DFT results

r2SCAN+rVV10 gives Pb4SSeTe2 (space group Pm) a calculated lowest direct band-gap energy E$_{dir}$ of 0.801 eV.